Compound  System  Theory  Remark  Result
gaseous CrO2(OH)(OtBu)  name: (tert-butoxo)(hydroxo)dioxochromium  G0W0@ωB97X-D3(BJ)//ωB97X-D3(BJ)  not checked against measurements  electron binding energy of occupied level 19, numbered downward from the highest with degenerate levels taken together 18.9 eV; electron binding energy of occupied level 20, numbered downward from the highest with degenerate levels taken together 22.9 eV; electron binding energy of occupied level 21, numbered downward from the highest with degenerate levels taken together 25.3 eV; electron binding energy of occupied level 22, numbered downward from the highest with degenerate levels taken together 28.7 eV; electron binding energy of occupied level 23, numbered downward from the highest with degenerate levels taken together 30.8 eV
gaseous Ga(iPr)2  name: diisopropylgallium  G0W0@ωB97X-D3(BJ)//ωB97X-D3(BJ)  not checked against measurements  electron binding energy of occupied level 19, numbered downward from the highest with degenerate levels taken together 25.4 eV
gaseous LaCl2(NHtBu)  name: (tert-butylamido)dichlorolanthanum  G0W0@ωB97X-D3(BJ)//ωB97X-D3(BJ)  not checked against measurements  electron binding energy of occupied level 19, numbered downward from the highest with degenerate levels taken together 26.0 eV; electron binding energy of occupied level 20, numbered downward from the highest with degenerate levels taken together 26.4 eV; electron binding energy of occupied level 21, numbered downward from the highest with degenerate levels taken together 26.7 eV; electron binding energy of occupied level 22, numbered downward from the highest with degenerate levels taken together 27.6 eV
gaseous W(CO)4(NCMe)  name: (acetonitrile)tetracarbonyltungsten  G0W0@ωB97X-D3(BJ)//ωB97X-D3(BJ)  not checked against measurements  electron binding energy of occupied level 19, numbered downward from the highest with degenerate levels taken together 24.4 eV; electron binding energy of occupied level 20, numbered downward from the highest with degenerate levels taken together 28.4 eV; electron binding energy of occupied level 21, numbered downward from the highest with degenerate levels taken together 34.2 eV; electron binding energy of occupied level 22, numbered downward from the highest with degenerate levels taken together 35.2 eV
gaseous Ir(dmae)  name: (2-dimethylaminoethoxo)iridium  G0W0@ωB97X-D3(BJ)//ωB97X-D3(BJ)  not checked against measurements  electron binding energy of occupied level 19, numbered downward from the highest with degenerate levels taken together 23.7 eV; electron binding energy of occupied level 20, numbered downward from the highest with degenerate levels taken together 23.9 eV; electron binding energy of occupied level 21, numbered downward from the highest with degenerate levels taken together 29.0 eV; electron binding energy of occupied level 22, numbered downward from the highest with degenerate levels taken together 29.9 eV
gaseous Rh(hfac)(CO)2  name: dicarbonyl(hexafluoroacetylacetonato)rhodium  G0W0@ωB97X-D3(BJ)//ωB97X-D3(BJ)  not checked against measurements  electron binding energy of occupied level 19, numbered downward from the highest with degenerate levels taken together 17.1 eV; electron binding energy of occupied level 20, numbered downward from the highest with degenerate levels taken together 17.8 eV; electron binding energy of occupied level 21, numbered downward from the highest with degenerate levels taken together 18.7 eV; electron binding energy of occupied level 22, numbered downward from the highest with degenerate levels taken together 18.7 eV; electron binding energy of occupied level 23, numbered downward from the highest with degenerate levels taken together 19.7 eV; electron binding energy of occupied level 24, numbered downward from the highest with degenerate levels taken together 20.1 eV
gaseous Mo(CO)5(thf)  name: pentacarbonyl(tetrahydrofuran)molybdenum  G0W0@ωB97X-D3(BJ)//ωB97X-D3(BJ)  not checked against measurements  electron binding energy of occupied level 19, numbered downward from the highest with degenerate levels taken together 18.0 eV; electron binding energy of occupied level 20, numbered downward from the highest with degenerate levels taken together 18.4 eV; electron binding energy of occupied level 21, numbered downward from the highest with degenerate levels taken together 18.7 eV; electron binding energy of occupied level 22, numbered downward from the highest with degenerate levels taken together 20.7 eV; electron binding energy of occupied level 23, numbered downward from the highest with degenerate levels taken together 20.7 eV; electron binding energy of occupied level 24, numbered downward from the highest with degenerate levels taken together 24.8 eV
gaseous Fe(CO)4(PMe3)  name: tetracarbonyl(trimethylphosphine)iron  G0W0@ωB97X-D3(BJ)//ωB97X-D3(BJ)  not checked against measurements  electron binding energy of occupied level 19, numbered downward from the highest with degenerate levels taken together 25.1 eV; electron binding energy of occupied level 20, numbered downward from the highest with degenerate levels taken together 34.0 eV
gaseous W(CO)5(NCMe)  name: (acetonitrile)pentacarbonyltungsten  G0W0@ωB97X-D3(BJ)//ωB97X-D3(BJ)  not checked against measurements  electron binding energy of occupied level 19, numbered downward from the highest with degenerate levels taken together 34.0 eV
gaseous Ni(MeCp)(OH)  name: hydroxo(methylcyclopentadienyl)nickel  G0W0@ωB97X-D3(BJ)//ωB97X-D3(BJ)  not checked against measurements  electron binding energy of occupied level 19, numbered downward from the highest with degenerate levels taken together 14.1 eV; electron binding energy of occupied level 20, numbered downward from the highest with degenerate levels taken together 14.6 eV; electron binding energy of occupied level 21, numbered downward from the highest with degenerate levels taken together 14.9 eV; electron binding energy of occupied level 22, numbered downward from the highest with degenerate levels taken together 14.9 eV; electron binding energy of occupied level 23, numbered downward from the highest with degenerate levels taken together 15.6 eV; electron binding energy of occupied level 24, numbered downward from the highest with degenerate levels taken together 15.8 eV
gaseous Ni(MeCp)(allyl)  name: (allyl)(methylcyclopentadienyl)nickel  G0W0@ωB97X-D3(BJ)//ωB97X-D3(BJ)  not checked against measurements  electron binding energy of occupied level 19, numbered downward from the highest with degenerate levels taken together 17.8 eV; electron binding energy of occupied level 20, numbered downward from the highest with degenerate levels taken together 18.5 eV; electron binding energy of occupied level 21, numbered downward from the highest with degenerate levels taken together 21.3 eV; electron binding energy of occupied level 22, numbered downward from the highest with degenerate levels taken together 22.3 eV; electron binding energy of occupied level 23, numbered downward from the highest with degenerate levels taken together 23.7 eV; electron binding energy of occupied level 24, numbered downward from the highest with degenerate levels taken together 25.2 eV
gaseous IrCp(NH3)  name: ammine(cyclopentadienyl)iridium  G0W0@ωB97X-D3(BJ)//ωB97X-D3(BJ)  not checked against measurements  electron binding energy of occupied level 19, numbered downward from the highest with degenerate levels taken together 26.4 eV; electron binding energy of occupied level 20, numbered downward from the highest with degenerate levels taken together 29.2 eV
gaseous GeCl2(NEt2)  name: dichloro(diethylamido)germanium  G0W0@ωB97X-D3(BJ)//ωB97X-D3(BJ)  not checked against measurements  electron binding energy of occupied level 19, numbered downward from the highest with degenerate levels taken together 16.5 eV; electron binding energy of occupied level 20, numbered downward from the highest with degenerate levels taken together 17.7 eV; electron binding energy of occupied level 21, numbered downward from the highest with degenerate levels taken together 19.7 eV; electron binding energy of occupied level 22, numbered downward from the highest with degenerate levels taken together 21.3 eV; electron binding energy of occupied level 23, numbered downward from the highest with degenerate levels taken together 23.4 eV; electron binding energy of occupied level 24, numbered downward from the highest with degenerate levels taken together 24.5 eV
gaseous Hf(iPr)(OMe)3  name: isopropyltrimethoxohafnium  G0W0@ωB97X-D3(BJ)//ωB97X-D3(BJ)  not checked against measurements  electron binding energy of occupied level 19, numbered downward from the highest with degenerate levels taken together 30.0 eV
gaseous 4-CF3C6H4NH2  name: 4-(trifluoromethyl)aniline  G0W0@ωB97X-D3(BJ)//ωB97X-D3(BJ)  not checked against measurements  electron binding energy of occupied level 19, numbered downward from the highest with degenerate levels taken together 20.5 eV; electron binding energy of occupied level 20, numbered downward from the highest with degenerate levels taken together 20.6 eV; electron binding energy of occupied level 21, numbered downward from the highest with degenerate levels taken together 22.6 eV; electron binding energy of occupied level 22, numbered downward from the highest with degenerate levels taken together 24.0 eV; electron binding energy of occupied level 23, numbered downward from the highest with degenerate levels taken together 24.4 eV; electron binding energy of occupied level 24, numbered downward from the highest with degenerate levels taken together 26.7 eV
gaseous CoCl(CO)2  name: dicarbonylchlorocobalt  G0W0@ωB97X-D3(BJ)//ωB97X-D3(BJ)  not checked against measurements  electron binding energy of occupied level 19, numbered downward from the highest with degenerate levels taken together 23.2 eV; electron binding energy of occupied level 20, numbered downward from the highest with degenerate levels taken together 36.3 eV
gaseous MoCp(OMe)2  name: (cyclopentadienyl)dimethoxomolybdenum  G0W0@ωB97X-D3(BJ)//ωB97X-D3(BJ)  not checked against measurements  electron binding energy of occupied level 19, numbered downward from the highest with degenerate levels taken together 18.3 eV; electron binding energy of occupied level 20, numbered downward from the highest with degenerate levels taken together 21.6 eV; electron binding energy of occupied level 21, numbered downward from the highest with degenerate levels taken together 22.9 eV; electron binding energy of occupied level 22, numbered downward from the highest with degenerate levels taken together 27.2 eV; electron binding energy of occupied level 23, numbered downward from the highest with degenerate levels taken together 29.7 eV
gaseous Cu(OH)(Me-amd)  name: (N,N'-dimethylacetamidinato)(hydroxo)copper  G0W0@ωB97X-D3(BJ)//ωB97X-D3(BJ)  not checked against measurements  electron binding energy of occupied level 19, numbered downward from the highest with degenerate levels taken together 13.4 eV; electron binding energy of occupied level 20, numbered downward from the highest with degenerate levels taken together 13.8 eV; electron binding energy of occupied level 21, numbered downward from the highest with degenerate levels taken together 14.3 eV; electron binding energy of occupied level 22, numbered downward from the highest with degenerate levels taken together 14.3 eV; electron binding energy of occupied level 23, numbered downward from the highest with degenerate levels taken together 14.6 eV; electron binding energy of occupied level 24, numbered downward from the highest with degenerate levels taken together 14.7 eV
gaseous NiF(iPr-amd)  name: (N,N'-diisopropylacetamidinato)fluoronickel  G0W0@ωB97X-D3(BJ)//ωB97X-D3(BJ)  not checked against measurements  electron binding energy of occupied level 19, numbered downward from the highest with degenerate levels taken together 12.8 eV; electron binding energy of occupied level 20, numbered downward from the highest with degenerate levels taken together 13.0 eV; electron binding energy of occupied level 21, numbered downward from the highest with degenerate levels taken together 13.0 eV; electron binding energy of occupied level 22, numbered downward from the highest with degenerate levels taken together 13.7 eV; electron binding energy of occupied level 23, numbered downward from the highest with degenerate levels taken together 13.7 eV; electron binding energy of occupied level 24, numbered downward from the highest with degenerate levels taken together 13.8 eV
gaseous SF4Br  name: bromotetrafluorosulfur  G0W0@ωB97X-D3(BJ)//ωB97X-D3(BJ)  not checked against measurements; a species has a lower, rearranged form  electron binding energy of occupied level 19, numbered downward from the highest with degenerate levels taken together 37.3 eV; electron binding energy of occupied level 20, numbered downward from the highest with degenerate levels taken together 38.3 eV; electron binding energy of occupied level 21, numbered downward from the highest with degenerate levels taken together 40.0 eV
gaseous As(OEt)2  name: diethoxoarsenic  G0W0@ωB97X-D3(BJ)//ωB97X-D3(BJ)  not checked against measurements  electron binding energy of occupied level 19, numbered downward from the highest with degenerate levels taken together 19.1 eV; electron binding energy of occupied level 20, numbered downward from the highest with degenerate levels taken together 20.5 eV; electron binding energy of occupied level 21, numbered downward from the highest with degenerate levels taken together 20.8 eV; electron binding energy of occupied level 22, numbered downward from the highest with degenerate levels taken together 24.2 eV; electron binding energy of occupied level 23, numbered downward from the highest with degenerate levels taken together 30.4 eV; electron binding energy of occupied level 24, numbered downward from the highest with degenerate levels taken together 31.2 eV
gaseous Pt(OH)(acac)  name: (acetylacetonato)(hydroxo)platinum  G0W0@ωB97X-D3(BJ)//ωB97X-D3(BJ)  not checked against measurements  electron binding energy of occupied level 19, numbered downward from the highest with degenerate levels taken together 17.4 eV; electron binding energy of occupied level 20, numbered downward from the highest with degenerate levels taken together 18.6 eV; electron binding energy of occupied level 21, numbered downward from the highest with degenerate levels taken together 19.9 eV; electron binding energy of occupied level 22, numbered downward from the highest with degenerate levels taken together 23.1 eV; electron binding energy of occupied level 23, numbered downward from the highest with degenerate levels taken together 24.4 eV; electron binding energy of occupied level 24, numbered downward from the highest with degenerate levels taken together 25.2 eV
gaseous MoCp2(NH2)2  name: diamidobis(cyclopentadienyl)molybdenum  G0W0@ωB97X-D3(BJ)//ωB97X-D3(BJ)  not checked against measurements  electron binding energy of occupied level 19, numbered downward from the highest with degenerate levels taken together 23.8 eV; electron binding energy of occupied level 20, numbered downward from the highest with degenerate levels taken together 24.3 eV; electron binding energy of occupied level 21, numbered downward from the highest with degenerate levels taken together 27.0 eV